Calculated properties

Formula; Space group; Method; Calculated band gap [eV]
trigonal In2GaNSb2; P3m1; DFT (r2SCAN); 0.00